NiCo₂Ca₄C₅ in C2/m
functional: DFT-r2SCAN
G-modulus: 36.2 GPa
Young's modulus: 95.3 GPa
ν: 0.32
mass density: 3.55 g/cc
hydrostatic bulk modulus: 85.3 GPa
universal anisotropy: 2.8

PdTi₄C₂ in Cmcm
functional: DFT-r2SCAN
G-modulus: 102 GPa
Young's modulus: 260 GPa
ν: 0.27
mass density: 5.86 g/cc
hydrostatic bulk modulus: 192 GPa
universal anisotropy: 0.15